Simulation summary

Calculations on MnCoRuZn in F-43m, #216 with DFT-r2SCAN yield a wavelength (dip in reflectance) of 460 nm and a reflectance (dip in reflectance) of 55 %.
Calculations on La2RhPd3Si4 in P-4m2, #115 with DFT-r2SCAN yield a wavelength (dip in reflectance) of 530 nm and a reflectance (dip in reflectance) of 44 %.